## Ga5As3Sb2 in Cm
PBE results
mean interatomic distance between gallium and its 4 nearest neighbouring atoms: 2.573 angstrom

## ordered In0.5Ga0.25Al0.25N in Pm
PBE results
mean interatomic distance between gallium and its 4 nearest neighbouring atoms: 1.980 angstrom
mean interatomic distance between indium and its 4 nearest neighbouring atoms: 2.173 angstrom

## LuGa3O6 in Cm
PBE results
mean interatomic distance between gallium and its 4 nearest neighbouring atoms: 1.930 angstrom

## ordered LiAl0.5Ga0.5C in P-4m2
PBEsol results
remark: doubtful
mean interatomic distance between gallium and its 4 nearest neighbouring atoms: 2.148 angstrom

## beta-InGaO3
PBE results
mean interatomic distance between gallium and its 4 nearest neighbouring atoms: 1.882 angstrom